Simulation summary

compound, space group, system, theory, remark, result
eta2-AlCu, -, "(100) surface plane, 8.9 Å film", r2SCAN, -, electronic DOS in a window of about ±0.2 eV centered on the Fermi energy 0.324 states/eV per atom
TiGeSi, #22, "(110) surface plane, 8.4 Å film", rSCAN, -, electronic DOS in a window of about ±0.2 eV centered on the Fermi energy 0.508 states/eV per atom
FeSe, #129, "nanosheet, 2 layers", PBE, doubtful, electronic DOS in a window of about ±0.2 eV centered on the Fermi energy 0.743 states/eV per atom
BiCu, #194, "(11-20) surface plane, 4.4 Å film", WC, -, electronic DOS in a window of about ±0.2 eV centered on the Fermi energy 0.259 states/eV per atom
HfNb2CN2, #71, "(001) surface plane, 18.8 Å film", PBEsol, -, electronic DOS in a window of about ±0.2 eV centered on the Fermi energy 0.421 states/eV per atom
ZrTiW2N2, Amm2, "(010) surface, 14.1 Å film", PBE, "doubtful: the cells may differ in a second way, such as a distortion that only some of them made, so their differences needn't come from the stated change", electronic DOS in a window of about ±0.2 eV centered on the Fermi energy 0.644 states/eV per atom
Al, Fm-3m, "(111) surface, 9.3 Å film", PBE, -, electronic DOS in a window of about ±0.2 eV centered on the Fermi energy 0.486 states/eV per atom
BaMnGe, #129, "(100) surface plane, 3.9 Å film", PBE, doubtful: this method may have relaxed the cell to another structure than the given one, electronic DOS in a window of about ±0.2 eV centered on the Fermi energy 0.925 states/eV per atom; near-E_F spin polarization -14.88 %; maximum local spin moment 3.036 μB
CoWP, #62, "(010) surface plane, 5.6 Å film", PBE, -, electronic DOS in a window of about ±0.2 eV centered on the Fermi energy 0.947 states/eV per atom
FeSb2, #58, -, PW91, doubtful, electronic DOS in a window of about ±0.2 eV centered on the Fermi energy 0.446 states/eV per atom
D03 Fe3Si, -, "(110) surface plane, 3.9 Å film", PBE, -, electronic DOS in a window of about ±0.2 eV centered on the Fermi energy 1.083 states/eV per atom; near-E_F spin polarization -51.63 %; maximum local spin moment 2.686 μB
body-centered cubic K, -, "(111) surface plane, 16.8 Å film", PBE+D2, -, electronic DOS in a window of about ±0.2 eV centered on the Fermi energy 0.896 states/eV per atom
FeB-type LaSi, #62, "(001) surface plane, 5.9 Å film", PBE+D3(BJ), -, electronic DOS in a window of about ±0.2 eV centered on the Fermi energy 0.815 states/eV per atom
Pd, -, "(001) surface slab, about 10 Å thick, with Cu for the outermost Pd", WC, -, electronic DOS in a window of about ±0.2 eV centered on the Fermi energy 1.167 states/eV per atom
Mo, #229, "(001) surface plane, 6.3 Å film", PBEsol, -, electronic DOS in a window of about ±0.2 eV centered on the Fermi energy 1.298 states/eV per atom
Fe3Co2Ni, Cmmm, "(010) surface, 11.7 Å film", r²SCAN+rVV10, -, electronic DOS in a window of about ±0.2 eV centered on the Fermi energy 0.765 states/eV per atom; near-E_F spin polarization -60.85 %; maximum local spin moment 3.167 μB